A-lanthanum oxide, Ge_La–N_O complex, charge +1, spin 1/2, on the O site with 4 La at a mean 2.39 Å, about C1 symmetry, nucleus: La with 7 O at 2.34 to 2.88 Å and 1 N at 3.04 Å, 3.04 Å from the atom with the most spin | r²SCAN on HSE06 geometries (remark: this charge is never the stable one) | net spin within the atom's Voronoi cell: -0.004 electrons
Si2CN4 (silicon carbodiimide nitride) (#41), point defect Mo_C, Δμi = 0 for all elements, relative to the elemental phases | rev-vdW-DF2 with HSE06 band edges (remark: not converged with the cell's size; not checked against measurements) | defect formation energy at mid-gap: 3.25 eV | defect charge state q (EF at midgap): -1 e
bare 4H-SiC(11-20), C atom (bonded to H and 2 C; one of 2 alike) of intact adsorbed pyridine, coverage 0.93 per nm² | HSE06 ΔSCF on r²SCAN+rVV10 geometries | C 1s BE (vs. E_vac of the adsorbate-free surface, one-point calibration to experiment): 289.23 eV | C 1s relative binding energy (substrate line set to zero): 1.33 eV
wurtzite GaN (P63mc), Al on Ga's site next to Li on Ga's site, charge -1, spin 1/2, about C1 symmetry, nucleus: Ga with 4 N at 1.93 to 1.96 Å, 1.94 Å from the atom with the most spin, the higher in isotropic coupling's size of 2 such | DD-PBE0 on HSE06 geometries | CQ(⁶⁹Ga): 15.3 MHz | net spin within the atom's Voronoi cell: -0.005 electrons
amorphous InGaZnO_x (In/Ga/Zn molar ratio 2/1/3), Zn atom (neighbours O at 1.92, 1.96 and 1.99 Å; H at 1.65 Å; nearest metal Zn at 2.59 Å; 1.65 Å from the defect) at interstitial H (charge -1; as H on metal; nearest metals Zn at 1.6 Å, Zn at 1.7 Å, Ga at 2.5 Å, Zn at 2.5 Å and Ga at 3.0 Å) | r²SCAN (remark: such values missed their lab check; a learned potential made the glass; usually not the lowest form at this charge) | ⁶⁷Zn NMR quadrupolar coupling parameter C_Q: 18.4 MHz | electric field gradient asymmetry parameter: 0.46
gas-phase conversion of RuOF4 to RuOBrF3 via protonolysis by HBr with release of HF | ωB97X-D3(BJ) | ΔrS(298 K, 1 bar): 8.0 J/(mol K) | reaction zero-point energy change ΔE_ZPE: 4.4 kJ mol⁻¹
AlTa2C (#194), point defect Si_Ta | r²SCAN (remark: not checked against measurements) | heat of solution of silicon (references: bulk Si and bulk Ta): 3.86 eV
CHC(O)O_ads on rhodium (100) | optB88-vdW//rev-vdW-DF2 (remark: the same calculation in rev-vdW-DF2 missed its lab check) | energy of formation from CH4(g), H2O(g) and H2(g): 2.41 eV
CH3OH* → CH3* + OH* on CO-precovered Ru(0001) (9.8 CO/nm²), lateral cell area: 1.02 nm² | harmonic transition-state theory on rev-vdW-DF2 (remark: this method missed its lab check on clean surfaces' barriers; the barrier may be too high, as the path starts above the reactants' lowest state) | log10 k_fwd (s⁻¹) at 200 °C: -7.1 | log10 k_fwd (s⁻¹) at 300 °C: -3.3 | log10 k_fwd (s⁻¹) at 400 °C: -0.7 | log10(k_rev/s⁻¹) at 300 °C, per site at unit coverages: -7.2 | decadic logarithm of the reactive sticking coefficient at 300 °C in the absence of blocking by the layer: -12.0
Ti5Si3 (pentatitanium trisilicide) (#193), point defect Fe_Ti, lowest-energy inequivalent site, rich limits bounded by the elemental phases or spontaneous vacancy formation, competing compounds not considered | PBEsol on r²SCAN geometries (remark: not checked against measurements) | dissolution energy of Fe from bulk Fe (Ti-rich): 0.61 eV | dissolution energy of Fe from bulk Fe (Si-rich): -0.74 eV
SiICH2CHCH2(a) → SiCH2CHCH2(a) + I(a) on CoSi2(110)-Co/Si | harmonic transition-state theory on rev-vdW-DF2 (remark: this method missed its lab check on barriers; the surface itself rearranges) | log10 k_fwd (s⁻¹) at 200 °C: 7.3 | log10 k_fwd (s⁻¹) at 300 °C: 8.2 | log10 k_fwd (s⁻¹) at 400 °C: 8.8
vacant O site near the boundary between non-crystalline La2O3 and non-crystalline SiO2, distance from interface 1 into the amorphous La2O3: 3.1 Å | TASK (remark: one site in one model; shallow levels aren't counted; a lower structure may be missing) | stable charge state at the a-La2O3 VBM: 2 e | q at EF = E_CBM of amorphous La2O3: -2 e